Computed values

formula, space group, method, mean bond length at the Bi site for 4-fold coordination [Å]
Pd2BiAsBr2, No. 4, PBE, 2.787